First-principles data

HfY2P3 (I4/mmm); HISS; electronic DOS in a window of about ±0.2 eV centered on the Fermi energy 0.208 states/eV per atom
CuZn5 (R32); GGA-PBEsol; lowest optical phonon frequency at Γ (imaginary shown as negative) 100.9 cm-1
InScYN3 (I4mm); DFT-LDA; average volume per atom 13 A^3/atom
Mg4Au (I4/mmm); r²SCAN; calculated density 4.835 g cm⁻³; average nearest-neighbor distance 2.923 Å; a-axis length 3.429 Å; unit-cell edge length c 17.18 Å; average Mg-site bond length (12 nearest neighbors) 3.128 Å
Heusler Co2MnSi (Fm-3m), (110) in-plane biaxial strain of +4.5%; SCAN; electronic DOS in a window of about ±0.2 eV centered on the Fermi energy 0.315 states/eV per atom; mean carrier speed at the Fermi energy 5.302 10⁵ m/s; spin polarization P close to the Fermi level 85.21 %; largest local magnetic moment (spin contribution) 3.235 Bohr magnetons [observed: unstrained Co2MnSi (Heusler, Fm-3m): ordered moment 3.57 μB (for Mn)]
Au2Rb2SeS (Amm2); HSE (remark: doubtful: it includes the strain energy of another functional's geometry); RbAuS–RbAuSe mixing energy (Cmcm endmembers as reference) 2.078 meV/atom
Al4InP3As2 (Imm2); HSE; calculated E_g^dir 2.267 eV
Ni6InSb (P-6m2); GGA-PBEsol; lowest optical phonon frequency at Γ (imaginary shown as negative) 101.5 cm-1; ab-plane electron-phonon resistivity at 300 K 18.21 uOhm cm; e-ph resistivity at 300 K (I ∥ c) 8.541 uOhm cm; electron-phonon interaction constant lambda 0.163; electronic mean free path ℓ at 300 K 11.02 nm
CuBaGe3 (I4mm); TM; average volume per atom 20 A^3/atom
TaRb2SBr5 (I4mm), in the Cs2TaSBr5 lattice; r²SCAN (remark: without LO-TO splitting); top zone-centre optical mode 474 cm-1
MnFe2Si (Fm-3m), +3.6% shear strain between [110] and [001]; HSE (remark: doubtful: the cells may be in different spin or electronic states, so their differences needn't come from the stated change); lowest optical phonon frequency at Γ (imaginary shown as negative) 176.7 cm-1
In4AsP3 (Pm-3m), -2% uniaxial strain parallel to [110]; r²SCAN; average volume per atom 21 A^3/atom